Calculated properties

Compound  Functional  SO<sub>2</sub> binding energy [kJ/mol]  N<sub>2</sub>O binding energy [kJ/mol]  Density ρ [g/cm³]  D<sub>f</sub> [Å]
Ni(cyanogen)[Pt(CN)4]  Ours   (PBE-D4)  58.8  29.2  1.66  3.8